DFT results

tetragonal Sn4CGe3 in P-4m2, no. 115; GFN1-xTB (tight binding); atomic volume: 24 Å^3/atom
monoclinic KRbNa2ZrS3Se in Cm, no. 8; DFT (r2SCAN) (remark: doubtful: the cells may differ in a second way, such as a distortion that only some of them made, so their differences needn't come from the stated change); mean high-frequency relative permittivity: 2.877